Calculated properties

[DFT-LDA] YScGaN3 (Imm2) (remark: doubtful: it includes the strain energy of another functional's geometry): formation energy = -1.45 eV atom⁻¹
[optB88-vdW] infinite-layer CuSrO2: formation energy = -2.06 eV atom⁻¹
[RPA@PBEsol] CuPdPtNi (No. 216) (remark: doubtful: it includes the strain energy of another functional's geometry): formation energy = -0.08 eV atom⁻¹
[SevenNet-l3i5 (machine-learned potential)] SnGeO4 (No. 82): formation energy = -1.47 eV atom⁻¹
[DFT (PBEsol)] Sr6N2BiAs (Fm-3m): formation energy = -0.94 eV atom⁻¹
[LAK] BiNbO4 (I41/amd): formation energy = -2.21 eV atom⁻¹
[DFT (PBEsol)] Pd2Ti2GeSi (No. 26): formation energy = -0.86 eV atom⁻¹
[DFT-LDA] C14H10B2Cl4O4 (No. 2) (remark: doubtful: it includes the strain energy of another functional's geometry): formation energy = -0.52 eV atom⁻¹
[hybrid DFT (HSE06)] Ag12W (No. 204) (remark: doubtful: it includes the strain energy of another functional's geometry): formation energy = 0.41 eV atom⁻¹
[r²SCAN+D3(BJ)] PtTaSe4 (No. 164), P-3m1-type order, 50% pairs of dissimilar atoms: formation energy = -0.58 eV atom⁻¹
[r²SCAN+D3(BJ)] Bi4P2Se3 (P-3m1): formation energy = -0.19 eV atom⁻¹
[DFT (PBEsol)] thortveitite-type scandium pyrogermanate: formation energy = -2.64 eV atom⁻¹